{"formula": "monoclinic ZrO2", "sg": "No. 14", "case": "(Cl_{O} + Sc_{Zr}) complex, charge -1, spin 1/2, on the O site with 3 Zr at a mean 2.09 Å, about C1 symmetry, nucleus: Cl with 1 Sc at 2.40 Å, 2 Zr at 2.44 to 2.56 Å and 3 O at 2.69 to 2.74 Å, part of the defect, 2.44 Å from the atom with the most spin", "xc": "DD-PBE0 on HSE06 geometries", "CQ(³⁵Cl) [MHz]": 9.58, "Voronoi spin population of the atom [electrons]": 0.013}